crystal & space group & case & functional & surface energy [J/m2] \\
\hline
Ti₅CuBi₃ & P6₃/mcm & (101̄0) surface plane & r²SCAN+rVV10 & 1.20 \\